## HF adsorbate on β-phase Si3N4(0001) with 6.0 F and 6.0 NH per nm², adsorbed without dissociation, 0.67/nm²
r2SCAN+rVV10 results
remark: not checked against measurements
adsorption energy E_ads (negative = exothermic): -0.39 eV